EAM (force field) predicts that W4Mo3 (Fmm2) (-1% uniaxial strain along [010]) has a strain energy of 1.820 meV atom⁻¹ and a uniaxial stress σ (positive in tension) of -3.681 GPa. EAM (force field) gives Co3Pd2Ni2 (R3m) (under biaxial strain of +0.8% in the (0001) plane) a strain energy of 1.424 meV atom⁻¹ and a mean in-plane normal stress in the tension-positive convention of 2.253 GPa. Stillinger-Weber (force field) gives Zn2SSe (P3m1) (under biaxial strain of -1.2% in the (0001) plane) a strain energy of 2.824 meV atom⁻¹ and a mean in-plane normal stress in the tension-positive convention of -1.774 GPa. PET-OMAD-S+D3(BJ) (machine-learned potential) predicts that CsBa2AsBr2 (P-6m2) (under biaxial strain of -1.5% in the (0001) plane) has a strain energy of 2.578 meV atom⁻¹ and a mean in-plane normal stress in the tension-positive convention of -0.734 GPa. PET-OMAD-S (machine-learned potential) gives famatinite-type Cu3AsSe4 (under biaxial strain of -0.75% in the (100) plane) a strain energy of 0.502 meV atom⁻¹ and a mean in-plane normal stress in the tension-positive convention of -0.510 GPa. MACE-MPA-0 (machine-learned potential) predicts that AuCu5I6 (P3m1) (-1% biaxial strain in the (11-20) plane) has a strain energy of 0.982 meV atom⁻¹ and a mean in-plane normal stress in the tension-positive convention of -0.535 GPa. DFT-PBEsol gives Sc3YIn2Ga3N9 (P31m) (-3% [1-100] uniaxial strain) a strain energy of 8.870 meV atom⁻¹ and a uniaxial stress σ (positive in tension) of -8.639 GPa. DFT-PBE predicts that Cd6Hg2MgZnTe10 (Pm) ((001) in-plane biaxial strain of +2%, no out-of-plane cell relaxation) has a strain energy of 6.476 meV atom⁻¹ and a mean in-plane normal stress in the tension-positive convention of 1.514 GPa.